First-principles data

Compound	Symmetry	System	Theory	Result	measured
hexagonal CdTe	-	-	revPBE	bulk modulus 32 GPa	CdTe (cubic, F-43m): bulk modulus 42.4 GPa (298 K)
Sn3SiO8	#148	+1% biaxial strain in the (0001) plane	MACE-MPA-0 (machine-learned potential)	energy relative to the unstrained cell 3.292 meV/atom; mean in-plane stress, positive in tension 4.981 GPa	-
SnSi5Ge6	#25	+1.5% uniaxial strain along [010]	DFT (PBEsol)	lattice constant a 3.987 Å; lattice constant b 12.18 Å; lattice constant c 5.597 Å; density 4.246 g/cm³; mean distance to the nearest neighbour 2.428 Å; shortest distance from Ge to its first shell of neighbours 2.404 Å	-
AlGeN2	P63/mmc	on the lattice of GaGeN2	DFT (PBEsol)	density of states within about 0.2 eV of the Fermi level 0.388 states/eV per atom	-
AgCuCl2	P3m1	-	r2SCAN meta-GGA	lowest optical phonon at the zone centre (negative if imaginary) 16.95 cm⁻¹	-
W4Ti3	#107	-	DFT (PBEsol)	energy of formation 0.22 eV per atom	-
HfZrTi2Si4	#6	+2.4% biaxial strain in the (001) plane	SevenNet-0 (machine-learned potential)	volume 16.6 Å³ per atom	-
WMo3Se2Te6	#156	-	HSE06@PBE	calculated band gap 0.73 eV	-